At the DFT (r2SCAN) level, glaserite-type K3NaSe2O8 [P-3m1, no. 164] shows a conduction-band effective mass of 0.56 m0. At the mBJ level, YNbO4 [P-4m2, no. 115] (remark: doubtful) shows a conduction-band effective mass of 0.90 m0. When CdS (P63mc) is measured, the electron mass is 0.21 m_e (average weighted mass). At the TPSS level, wurtzite CdS [P63mc] shows a conduction-band effective mass of 0.14 m0. According to LDA (VWN), a two-dimensional structure of InSe (+1% uniaxial strain along a shortest lattice vector) has a conduction-band effective mass of 0.31 m0. According to optB88-vdW, ZrPtS4 [P2/m, no. 10] has a conduction-band effective mass of 0.43 m0. At the r2SCAN+D4 level, NaBaLaTeO6 [F-43m, no. 216] (remark: doubtful) shows a conduction-band effective mass of 5.26 m0. In experiments on GaP (F-43m), the electron mass is 0.25 m_e (n-type, cyclotron mass, B along [100], pulsed-field cyclotron resonance). According to DFT-PBE, GaP [R-3m, no. 166] (at 12 GPa) has a conduction-band effective mass of 0.27 m0. According to DFT-PBE, Ga2SeS [R3m, no. 160] has a conduction-band effective mass of 0.16 m0. According to DFT-PBEsol, LuVS4 [I4_1/amd, no. 141] (-2% uniaxial strain along [110]) has a conduction-band effective mass of 0.50 m0. According to DFT-PBE, Hf3TiO8 [P2/m, no. 10] (at 3 GPa) (remark: doubtful) has a conduction-band effective mass of 1.65 m0. According to DFT-PBE, Te2V2O9 [Fdd2] has a conduction-band effective mass of 8.69 m0. At the GLLB-SC level, a two-dimensional structure of Sn3Se4S2 (-1% uniaxial strain in its plane, at right angles to a shortest lattice vector) shows a conduction-band effective mass of 0.36 m0. According to DFT (LDA), ZrTi2O6 [C2, no. 5] (-1.5% biaxial strain in the (100) plane) has a conduction-band effective mass of 1.31 m0. At the revPBE level, ScInN2 [P4/mmm, no. 123] shows a conduction-band effective mass of 0.12 m0. According to WC, InGaScAlS6 [R3, no. 146] has a conduction-band effective mass of 0.50 m0. As measured, SiO2 (amorphous) has an electron mass of 0.5 m_e (film, tunnelling effective mass, thermally grown thin oxide, Fowler-Nordheim tunnelling). At the SCAN level, beta-quartz SiO2 shows a conduction-band effective mass of 0.52 m0. According to WC, HfSi3O8 [P3] (at 1.5 GPa) has a conduction-band effective mass of 0.73 m0. According to DFT (LDA), Ga2AlBN4 [Cm, no. 8] has a conduction-band effective mass of 0.32 m0. According to DFT-PBE, Sr2HfTiO6 [Fm-3m] (+2.4% biaxial strain in the (111) plane) has a conduction-band effective mass of 0.65 m0. According to r2SCAN+rVV10, SnGeO2 [P4/nmm, no. 129] (+1.6% biaxial strain in the (001) plane) has a conduction-band effective mass of 0.27 m0. According to rev-vdW-DF2, GeSn2S3Se3 [Cm, no. 8] (on the lattice of ZrSn2S3Se3) (remark: doubtful) has a conduction-band effective mass of 0.36 m0. According to DFT (LDA), LiAuI4 [P2_1/c, no. 14] has a conduction-band effective mass of 0.61 m0. At the PBE+D3 level, Cd4SSeTe2 [Pm, no. 6] (at 1 GPa) shows a conduction-band effective mass of 0.06 m0. At the DFT-PBE level, ScTaO4 [P-4m2, no. 115] (remark: doubtful) shows a conduction-band effective mass of 0.68 m0.